Calculated properties

AuY2Se (space group Cmcm), Au-197 Moessbauer spectrometry
functional: r2SCAN
Au Mössbauer ΔE_Q: -2.89 mm/s
electric field gradient V_zz at Au: -25.6 ×10²¹ V/m²
EFG asymmetry (Au): 0.62